Computed values

the reaction Ni(CH3CH(CH3)NCHCHNC(CH3)CH3)(iPr-dad)* → Ni(iPr-dad)* + CH3CH(CH3)NCHCHNC(CH3)CH3* on Ni/Si-terminated NiSi(010) (axes b < a < c), iPr-dad: 1,4-diisopropyl-1,4-diazabutadiene; harmonic transition-state theory on rev-vdW-DF2 (remark: this method missed its lab check on barriers); log10 of the rate constant of the forward reaction in s⁻¹ at 200 °C: 10.7; log10 of the rate constant of the forward reaction in s⁻¹ at 300 °C: 11.1; log10 of the rate constant of the forward reaction in s⁻¹ at 400 °C: 11.4
a-In-Ga-O (cation ratio In:Ga = 2:1), In atom (bonded to 6 O at 2.10 to 2.29 Å), defect-free, quenched sample 8; HSE06 on r²SCAN geometries (remark: such values missed their lab check, which had only other elements; a learned potential made the glass); ¹¹⁵In NMR quadrupolar coupling parameter C_Q: 176 MHz
RuSi (ruthenium monosilicide) in Pm-3m, in compression along [110], other stresses relaxed; r²SCAN (remark: run without spin, though a magnetic state lies lower at the highest stress; past the first instability in r2SCAN); E_strain at 10% compressive strain: 143.1 meV/atom; E_strain at 12% compressive strain: 211.5 meV/atom; E_strain at 12.9% compressive strain: 243.8 meV/atom; E_strain at 14% compressive strain: 285.4 meV/atom; E_strain at 16% compressive strain: 358.3 meV/atom
Ni(CO)3 + PH3 → NiH(PH2)(CO)3 (gas phase, oxidative addition); ωB97X-D3(BJ) (remark: a species has a lower, rearranged form); entropy of reaction at 298 K and 1 bar: -141.5 J/(mol K); zero-point energy correction to the reaction enthalpy: 5.6 kJ/mol
thermal ALD of Ru on Ru(0001) from Ru(hfac)2(CO)2, then AlH3(N(CH3)3), doses: 10 Pa for 2 s then 100 Pa for 10 s, with 5 s purges, hfac: hexafluoroacetylacetonate; a mean-field microkinetic model on optB88-vdW//rev-vdW-DF2 (worse than guessing on published processes) (remark: this model missed its lab check; the model has no sink for the precursor's carbon, so any that stays limits growth; the cycles deposit an excess of the co-reactant's metal, off the film's composition, with solid AlN favoured; the co-reactant alone keeps depositing its own metal); net GPC (Ru, 300 °C): 0.29 atoms/nm²
cyclo-C(CO)CHCHCHCH adsorbed on Pt(111); rev-vdW-DF2 (remark: this method missed its lab check on binding energies); adsorption free energy in the harmonic approximation at 200 °C and 10 Pa: -1.73 eV; adsorption free energy in the harmonic approximation at 300 °C and 10 Pa: -1.42 eV; adsorption free energy in the harmonic approximation at 400 °C and 10 Pa: -1.11 eV
wurtzite gallium nitride, sulfur-vacancy pair (SN–VGa), charge -1, C1 but nearly Cs symmetry, local vibrational mode: the 3rd highest of 4, in a phonon gap; HSE06 at r²SCAN's lattice (remark: its lab check passed, but had no case like this); vibrational frequency in the harmonic approximation: 377 cm⁻¹
Br/Si(100)-(2×1) (two Br per dimer, one on each atom), one impact of a neutral 75 eV Ar atom, incident along the normal, aimed at a point 0.1 Å from the highest atom, which is Br, on a line that passes 0.10 Å from Br 2.1 Å above the top and 0.70 Å from Si at the top, slab at 0 K, at the moment of the greatest force on the projectile; r²SCAN+rVV10 on r²SCAN geometries (remark: not checked against measurements; one trajectory, not a mean); E_pot − E_pot(slab at rest, projectile at ∞): 52.04 eV